We ran PBEsol on Pb6C5 (C2/m, monoclinic) and found that its mean distance from the Pb site to its 5 nearest neighbours is 2.509 Å.